Hf(NMe2)4 adsorbed on Pt(111), with a quarter layer of O in fcc hollows (2×2) (coverage 0.94 per nm², intact) was studied in r2SCAN+rVV10 (remark: partly dissociated, with a bond stretched by over 18%; at best metastable, as a reacted form is lower in r2SCAN+rVV10; a bond of the surface opens), where its shortest N-Pt bond length between adsorbate and surface equals 2.09 Å, its shortest Hf-O bond length between adsorbate and surface equals 1.91 Å, its largest change in hafnium-nitrogen bond length on adsorption equals 0.400 Å, its largest change in carbon-nitrogen bond length on adsorption equals 0.040 Å and its largest change in carbon-hydrogen bond length on adsorption equals -0.015 Å.